Mn2TiV3(PO4)6 (P1) by r2SCAN+U => Mn 3d orbital occupancy per atom 5.1, Mn 3d-band center vs. VBM (occupied states) -3.26 eV, Ti 3d orbital occupancy per atom 1.9, Ti 3d-band center vs. VBM (occupied states) -5.79 eV, V 3d orbital occupancy per atom 3.0, V 3d-band center vs. VBM (occupied states) -3.11 eV
Sc3SBr7 (P3m1) by r2SCAN+rVV10 shifted to the HSE06 gap => refractive index in the long-wavelength limit 2.07, ion-clamped dielectric constant 4.30, refractive index at 589 nm 2.16, Δn (long-wavelength limit) 0.088, birefringence value (Δn) at λ = 589 nm 0.108, V_d 17
BaGa₂Si₂Sr₂ (Immm, #71) by r2SCAN => EFG tensor eigenvalue V_zz for Ba 5.50 ×10²¹ V/m², EFG asymmetry (Ba) 0.63, Ba quadrupolar coupling constant C_Q (absolute value) 31.4 MHz, highest ν_NQR(Ba) 16.7 MHz, EFG tensor eigenvalue V_zz for Sr -0.11 ×10²¹ V/m², EFG asymmetry (Sr) 0.95
KZnNpS3 (Cmcm) by r2SCAN+rVV10 => average atomic basin volume of potassium from Bader analysis 21.3 Å^3, average atomic basin volume of zinc from Bader analysis 13.1 Å^3, average atomic basin volume of neptunium from Bader analysis 20.6 Å^3, average atomic basin volume of sulfur from Bader analysis 31.9 Å^3